Calculated properties

## gallium zinc oxide (amorphous, 2 Ga per 1 Zn), O atom (bonded to 2 Ga and 1 Zn at 1.82 to 2.00 Å), defect-free, quenched sample 1
HSE06 on r2SCAN geometries results
remark: such values missed their lab check; a learned potential made the glass
nuclear quadrupole coupling constant C_Q of ¹⁷O: 5.07 MHz

## amorphous phase of In-Ga-Zn-O with 5:1:3 cation stoichiometry, In atom (bonded to 5 O; 2.82 Å from the defect) at interstitial H (charge -1; as a hydroxyl; nearest metals Zn at 2.6 Å, In at 2.8 Å, In at 2.9 Å, In at 3.1 Å and In at 3.1 Å)
HSE06 on r2SCAN geometries results
remark: such values missed their lab check, which had only other elements; a learned potential made the glass; metals trap two of the electrons, and in HSE06 such forms are almost never as stable as charge +1; includes a lasting rearrangement of the glass
¹¹⁵In NQCC (C_Q): -250 MHz

## carbon at the Σ7 (321)[1̄11] symmetric tilt grain boundary in fcc iridium, one solute atom per 0.83 nm²
r2SCAN results
remark: only its sign was checked against measurements
Rice-Wang change in work of separation per solute atom, solute at its most stable site on either fracture surface (negative if embrittling): -1.16 eV
ΔW_sep (solute at its lowest-energy fracture-surface site): -0.22 J/m²

## rutile SnO2 (space group P42/mnm), N on O's site next to a vacancy of O, in its lowest form at each charge
HSE06 results
remark: not checked against measurements
(2+/1+) defect level above the top of the valence band: 1.39 eV
d(E_T − E_V)/dp, +2/+1 level: -5 meV/GPa
shift per unit pressure of the (+2/+1) trap depth measured from the conduction band edge, E_C − E_T: 60 meV/GPa

## free-standing (0001) film of 12 cation layers cut from layered hexagonal (P63/mmc) AlN, indexed on a 3.3 × 3.3 × 4.1 Å cell, bare
HSE06 on r2SCAN+rVV10 geometries results
remark: this method missed its lab check; the k-mesh can miss a band edge
average bulk-referenced IP of the two surfaces: 5.47 eV

## net deposition reaction MoCl₄ (g) + 2⁄3 B₂H₆ (g) -> Mo (s) + 4⁄3 BCl₃ (g) + 2 H₂ (g)
ωB97M(2) with measured sublimation enthalpies results
remark: the same calculation in ωB97M-V missed its lab check
change in enthalpy on reaction, ΔH, at 298 K: -2.24 eV

## the aqueous cleavage of the Si-Si bond of SiH(GeH3)2-SiH3 (a cluster model of SiGe) by HF2⁻, 3 further explicit waters, etchant at 1 mol/L, associative path
PBE0-D3(BJ)/SMD//B3LYP-D4 results
remark: this method missed its lab check; the change with temperature is unreliable
log10 of the Eyring rate constant per bond (s⁻¹) at 80 °C and 1 M etchant: -7.3

## clean (111) facet of Cu, H2 adsorbed on a full inhibitor layer of methanethiol (bound by MeSH → CH3S* + ½ H2; 6.1 per nm²), 1.48 nm² cell
rev-vdW-DF2//r2SCAN+rVV10 results
remark: r2SCAN+rVV10 missed its lab check on layers' densities and losses
adsorption energy for molecular (undissociated) adsorption, negative if favorable: -0.05 eV